DFT results

harmonic transition-state theory on RPBE//rev-vdW-DF2 run on the reaction CH3CC* → CH2CC* + H* on Al/Sc-terminated Al3Sc(111) finished: log10 of the forward rate constant in s⁻¹ (200 °C) = 5.2, log10 of the forward rate constant in s⁻¹ (300 °C) = 6.6, log10 of the forward rate constant in s⁻¹ (400 °C) = 7.7, log10 of the backward rate constant in s⁻¹ (300 °C, per site at unit coverages) = 8.0
RPBE//rev-vdW-DF2 run on CH2CO + O → CHCO + OH reaction with all species adsorbed on Co(0001) finished: activation barrier from the separately adsorbed reactants = 1.02 eV
r2SCAN+rVV10 run on BCl3 adsorbed on α-quartz SiO2(0001) with 9.7 geminal silanols per nm², coverage 0.70 per nm², intact finished: net Bader charge on the adsorbate = 0.00 e, vacuum level shift on adsorption = 0.60 eV
CCSD(T)//ωB97X-D3(BJ) run on ion-pair production in the gas phase (e + AlF2Cl → AlF2⁺ + Cl⁻ + e) (remark: not checked against measurements) finished: thermochemical threshold energy at 0 K = 10.10 eV
DLPNO-CCSD(T)/CBS//B3LYP-D4 plus ωB97M-V/SMD solvation run on aqueous cleavage of the Si-Si bond of Si(BH3⁻)(SiH3)(OH)-SiH3 (a cluster model of silicon with boron) by OH⁻, 3 additional explicit water molecules, 1 M etchant, associative mechanism (remark: this method missed its lab check; in ωB97M-V/SMD it lies below a neighboring minimum, so is no barrier from that side; continuum solvation is poor at so high a charge) finished: Gibbs energy of the second transition state relative to the separated reactants (Si-Si breaks, 25 °C) = 69.0 kJ/mol
HSE06 on r2SCAN geometries run on reduced-density amorphous InGaZnO4 (ρ = 5.53 g cm⁻³), O atom (bonded to 2 In and 1 Ga; 2.76 Å from the defect) at an O vacancy holding two H (charge 0; as two H on metals; the missing O was bonded to 3 In and 1 Ga; nearest metals Ga at 1.9 Å, In at 2.3 Å, In at 2.4 Å, In at 2.8 Å and In at 3.6 Å) (remark: such values missed their lab check; a learned potential made the glass; includes a lasting rearrangement of the glass; the sign means little, as η is near 1) finished: quadrupole coupling C_Q of ¹⁷O = 4.64 MHz
DFT (r2SCAN) run on amorphous In-Ga-Zn oxide (In:Ga:Zn = 1:1:2), O atom (bonded to 1 In, 1 Ga and 1 Zn; 3.01 Å from the defect) at an O vacancy (charge 0; the missing O was bonded to 2 In and 2 Zn; nearest metals Zn at 1.7 Å, In at 2.2 Å, In at 2.6 Å, Zn at 3.0 Å and Ga at 3.1 Å) (remark: such values missed their lab check; a learned potential made the glass) finished: quadrupole coupling C_Q of ¹⁷O = 7.00 MHz, field-gradient asymmetry η = 0.41
PBE0-D3(BJ) run on gaseous ZnCl(NC4H8), NC4H8: pyrrolidino finished: Zn-Cl distance (centre to ligand) = 2.074 Å, Zn-N distance (centre to ligand) = 1.791 Å, intrinsic atomic orbital charge on the central Zn = 1.33 e, Bader charge on the central Zn = 1.08 e
PBEsol with a finer k-mesh on r2SCAN+rVV10 geometries run on tetragonal (P4mm) PbTiO3(001) sandwiched between short-circuited Pt(001) electrodes, abrupt interfaces, fcc Pt metal strained to match a single-domain, TiO2-terminated film of 17 cation planes, biaxial film strain -3% (remark: the same calculation in HSE06 missed its lab check) finished: electron barrier (interface that the polarization points away from) = 1.13 eV, electron barrier (interface that the polarization points toward) = 1.31 eV, hole barrier (interface that the polarization points away from) = 0.63 eV, hole barrier (interface that the polarization points toward) = 0.45 eV
rev-vdW-DF2 run on Rh2Si in Pnma finished: volume = 13.3 Å³ per atom
r2SCAN+rVV10//rev-vdW-DF2 run on reaction Ti(N(CH3)2)2Cl* + AlH3Cl* → TiH(N(CH3)2)2Cl* + AlH2Cl* on Al-terminated Al3Ti(110) (remark: this method puts whole depositions too far uphill) finished: reaction energy (each species adsorbed separately) = -0.39 eV
PBE0-D3(BJ)//ωB97X-D3(BJ) run on the gas-phase dissociative ionization e⁻ + Mg(OAc) → Mg + OAc⁺ (rearranged) + 2 e⁻ (remark: not checked against measurements) finished: thermochemical threshold energy at 0 K = 11.40 eV
LAK on r2SCAN geometries run on a-InGaZnO (In:Ga:Zn = 1:3:2), Ga atom (bonded to 4 O; 3.20 Å from the defect) at an O vacancy holding one H (charge -1; as H on metal; the missing O was bonded to 1 Ga and 3 Zn; nearest metals Ga at 1.6 Å, Zn at 1.6 Å, Ga at 2.0 Å, Ga at 3.2 Å and Ga at 3.3 Å) (remark: such values missed their lab check; a learned potential made the glass; it may ionize in a larger cell; metals trap two of the electrons, and in HSE06 such forms are almost never as stable as charge +1) finished: quadrupole coupling C_Q of ⁷¹Ga = 13.0 MHz
DFT (r2SCAN) run on hafnium nitride in Fm-3m, cubic, vacancy-assisted silver migration, on the N sublattice, in a pair with one N vacancy (remark: not checked against measurements; activation energies built on it missed their lab check) finished: migration barrier (in all three dimensions) = 3.26 eV, top of the highest hop in which the guest moves (above the lowest guest-vacancy pair) = 3.00 eV
rev-vdW-DF2 run on C2H2 on O-precovered Ir(111) (quarter monolayer, fcc hollows, 2×2 periodicity), associative (non-dissociative) adsorption at 0.98 nm⁻² (remark: a bond of the surface opens) finished: shortest bond from adsorbate C to surface O = 1.27 Å
DFT (r2SCAN) run on bixbyite In2O3 in Ia-3, C on O's site next to interstitial H, charge -1, C1 symmetry finished: bond length H-C (at the defect) = 1.095 Å, net spin moment = 0 μB